Calculations on ZrNb₂CrC₄ (#160) with MACE-MPA-0 (machine-learned potential) (remark: without LO-TO splitting) yield a top zone-centre optical mode of 653 cm-1.